DFT results

Within TASK, W replacing In near the interface of an amorphous HfO2 layer on amorphous In3GaZn2O8 (distance from interface 1 into the amorphous In3GaZn2O8: 6.6 Å) (remark: one site in one model; shallow levels aren't counted) is found to have a stable charge across the gap of amorphous In3GaZn2O8 of 3 e.
W_In + H near the interface of amorphous Al2O3 on amorphous In3GaZn2O8 (distance from interface 1 into the amorphous In3GaZn2O8: 6.5 Å) was studied in r²SCAN (remark: one site in one model; shallow levels aren't counted), where its stable charge across the gap of amorphous In3GaZn2O8 equals 4 e.